Simulation summary

Cmcm ZrSi2(010) on Pnnm InS(100) by r2SCAN+rVV10 -> shortest interatomic distance across the interface 2.17 angstrom, interfacial dipole -1.28 eV
hexagonal Re(0001) on tetragonal ZrO<sub>2</sub>(101) by r2SCAN+rVV10 with HSE06 band edges (remark: this method failed a lab check: a barrier's change between two metals on one substrate) -> n-type Schottky barrier 1.72 eV, p-type Schottky barrier 3.97 eV